formula & space group & case & functional & remark & result \\
\hline
AlGa$_{2}$Y$_{4}$ & R-3m, No. 166 & - & r²SCAN+SOC & - & electronic density of states near the Fermi level (within about 0.2 eV) 0.851 states/eV per atom \\
Hf$_{2}$NSn MAX phase & - & - & DFT-HSE06 & - & electronic density of states near the Fermi level (within about 0.2 eV) 0.321 states/eV per atom \\
MoP$_{2}$ & Fd-3m, No. 227 & - & DFT-r2SCAN & - & electronic density of states near the Fermi level (within about 0.2 eV) 0.661 states/eV per atom \\
NaDyS2 & R-3m & - & DFT (LDA) & - & electronic density of states near the Fermi level (within about 0.2 eV) 3.843 states/eV per atom; mean Fermi velocity ⟨v$_{F}$⟩ 0.199 10⁵ m/s; spin polarization P close to the Fermi level -100 %; maximum spin magnetic moment on a single atom 4.814 μ_B \\
Li$_{2}$Ti & P6/mmm, No. 191 & - & DFT-PBEsol & - & electronic density of states near the Fermi level (within about 0.2 eV) 0.897 states/eV per atom; mean Fermi velocity ⟨v$_{F}$⟩ 3.305 10⁵ m/s; VRH shear modulus G 18.95 GPa; Young's modulus (Voigt–Reuss–Hill average) 48.68 GPa; C$_{11}$ 63.75 GPa; C$_{12}$ 26.32 GPa \\
CoPtSe$_{4}$ & P2/m, No. 10 & +3% [010] uniaxial strain & DFT-PBEsol & - & electronic density of states near the Fermi level (within about 0.2 eV) 0.349 states/eV per atom \\
LiMgPdSn-type CoFeSiV & - & in the VFeCoGa lattice & optB88-vdW+SOC & - & electronic density of states near the Fermi level (within about 0.2 eV) 0.539 states/eV per atom; maximum spin magnetic moment on a single atom 1.040 μ_B; largest magnitude of the atomic orbital moment μ$_{L}$ 0.025 μ_B \\
Ge$_{3}$Pt$_{2}$S$_{2}$Se$_{3}$ & R3m, No. 160 & pressure: 0.5 GPa & mTASK & - & electronic density of states near the Fermi level (within about 0.2 eV) 0.340 states/eV per atom \\
Mo$_{5}$TaV$_{2}$ & I4/mmm, No. 139 & - & r²SCAN+SOC & - & electronic density of states near the Fermi level (within about 0.2 eV) 0.527 states/eV per atom \\
AgAuPdSn$_{2}$ & P3m1, No. 156 & in the PdAuCuSn$_{2}$ lattice & r²SCAN+SOC & - & electronic density of states near the Fermi level (within about 0.2 eV) 0.278 states/eV per atom \\
Co$_{6}$TaW & P4/mmm, No. 123 & - & vdW-DF3-opt2 & - & electronic density of states near the Fermi level (within about 0.2 eV) 0.903 states/eV per atom \\
LaAg2Zn & R-3m & - & DFT-r2SCAN & - & electronic density of states near the Fermi level (within about 0.2 eV) 0.683 states/eV per atom; mean Fermi velocity ⟨v$_{F}$⟩ 4.838 10⁵ m/s; intraband plasma frequency ω$_{p}$ (isotropic average) 5.093 eV; free-carrier plasma energy in the ab plane 5.814 eV; ħω_p,c 3.193 eV; bulk resistivity × MFP, directional mean 11.62 10⁻¹⁶ Ω m² \\
InIr$_{3}$ & I4/mmm, No. 139 & - & DFT-r2SCAN & - & electronic density of states near the Fermi level (within about 0.2 eV) 0.529 states/eV per atom; mean Fermi velocity ⟨v$_{F}$⟩ 2.907 10⁵ m/s; intraband plasma frequency ω$_{p}$ (isotropic average) 2.857 eV; free-carrier plasma energy in the ab plane 3.016 eV; ħω_p,c 2.511 eV; bulk resistivity × MFP, directional mean 21.44 10⁻¹⁶ Ω m² \\
Hf$_{4}$RuV & P4/mmm, No. 123 & - & DFT-r2SCAN & not the ground state & electronic density of states near the Fermi level (within about 0.2 eV) 0.833 states/eV per atom; spin polarization P close to the Fermi level -9.97 %; maximum spin magnetic moment on a single atom 2.337 μ_B; intraband plasma frequency ω$_{p}$ (isotropic average) 3.873 eV; free-carrier plasma energy in the ab plane 4.378 eV; ħω_p,c 2.584 eV \\
ordered Ge$_{0.1}$Sn$_{0.9}$ & R3m, No. 160 & +1.5% (0001) biaxial strain & SCAN & - & electronic density of states near the Fermi level (within about 0.2 eV) 0.091 states/eV per atom \\
CrPdPt$_{2}$ & P4/mmm, No. 123 & - & DFT-r2SCAN & - & electronic density of states near the Fermi level (within about 0.2 eV) 1.278 states/eV per atom; mean Fermi velocity ⟨v$_{F}$⟩ 3.047 10⁵ m/s; spin polarization P close to the Fermi level 42.35 %; maximum spin magnetic moment on a single atom 3.246 μ_B \\
RhRuScZr & F-43m, No. 216 & - & DFT-PBEsol & - & electronic density of states near the Fermi level (within about 0.2 eV) 0.359 states/eV per atom; VRH shear modulus G 70.31 GPa; Young's modulus (Voigt–Reuss–Hill average) 186.1 GPa; C$_{11}$ 281.6 GPa; C$_{12}$ 122.5 GPa; C$_{44}$ 64.72 GPa \\
Al$_{3}$Ir$_{2}$Y & P6/mmm, No. 191 & - & LDA (VWN) & - & electronic density of states near the Fermi level (within about 0.2 eV) 0.552 states/eV per atom \\
Nb$_{3}$V & Cmcm, No. 63 & - & AM05 & - & electronic density of states near the Fermi level (within about 0.2 eV) 1.478 states/eV per atom \\
CuMoNbZr & F-43m, No. 216 & - & SCAN & - & electronic density of states near the Fermi level (within about 0.2 eV) 0.831 states/eV per atom; mean Fermi velocity ⟨v$_{F}$⟩ 3.963 10⁵ m/s \\
C$_{3}$GeSi$_{4}$ & Pmm2, No. 25 & +2% (001) biaxial strain & DFT-PBEsol & - & electronic density of states near the Fermi level (within about 0.2 eV) 0.099 states/eV per atom; mean in-plane normal stress in the tension-positive convention 5.773 GPa \\
Cr$_{3}$N & P6$_{3}$22, No. 182 & -4.5% (0001) biaxial strain & DFT-PBEsol & - & electronic density of states near the Fermi level (within about 0.2 eV) 0.896 states/eV per atom; strain energy per atom 68.89 meV per atom; mean in-plane normal stress in the tension-positive convention -26.26 GPa \\
ordered Hf$_{0.5}$Ti$_{1.5}$GaN & P3m1, No. 156 & - & DFT-HSE06 & - & electronic density of states near the Fermi level (within about 0.2 eV) 0.310 states/eV per atom \\
Sn3GeSi2 & Imm2 & - & DFT-PBEsol & - & electronic density of states near the Fermi level (within about 0.2 eV) 0.058 states/eV per atom; VRH shear modulus G 33.85 GPa; Young's modulus (Voigt–Reuss–Hill average) 84.87 GPa; Poisson's ratio (Hill) 0.254; theoretical Vickers hardness (H$_{v}$, empirical model) 5.111 GPa; isotropic aggregate V$_{P}$ 4.578 km s⁻¹ \\
NiPb$_{2}$Pt & P-3m1, No. 164 & - & HSEsol & - & electronic density of states near the Fermi level (within about 0.2 eV) 0.344 states/eV per atom; mean Fermi velocity ⟨v$_{F}$⟩ 11.10 10⁵ m/s \\
IrLa & R-3m, No. 166 & in the LaCo lattice & SCAN & - & electronic density of states near the Fermi level (within about 0.2 eV) 0.618 states/eV per atom; mean Fermi velocity ⟨v$_{F}$⟩ 3.683 10⁵ m/s \\
Au$_{2}$BaGa & R-3m, No. 166 & - & DFT-HSE06 & - & electronic density of states near the Fermi level (within about 0.2 eV) 0.375 states/eV per atom; mean Fermi velocity ⟨v$_{F}$⟩ 8.248 10⁵ m/s; VRH shear modulus G 19.41 GPa; Young's modulus (Voigt–Reuss–Hill average) 51.93 GPa; C$_{11}$ 94.43 GPa; C$_{12}$ 48.20 GPa \\
In5PSb4 & R3m & +3% biaxial strain in the (0001) plane & BLYP & - & electronic density of states near the Fermi level (within about 0.2 eV) 0.102 states/eV per atom; strain energy per atom 13.59 meV per atom; mean in-plane normal stress in the tension-positive convention 1.826 GPa \\
MgAuCuSn & F-43m & - & HSE03 & - & electronic density of states near the Fermi level (within about 0.2 eV) 0.258 states/eV per atom; mean Fermi velocity ⟨v$_{F}$⟩ 10.01 10⁵ m/s \\
SiSn & P3m1 & -1.2% biaxial strain in the (10-10) plane & vdW-DF-cx & - & electronic density of states near the Fermi level (within about 0.2 eV) 0.189 states/eV per atom \\
LaNiZn & P4/nmm, No. 129 & in the LaNiAl lattice & optB88-vdW & doubtful: a control may not isolate what it is meant to, or may not be quite as described & electronic density of states near the Fermi level (within about 0.2 eV) 0.907 states/eV per atom \\
Au$_{3}$In & I4/mmm, No. 139 & - & WC & - & electronic density of states near the Fermi level (within about 0.2 eV) 0.316 states/eV per atom \\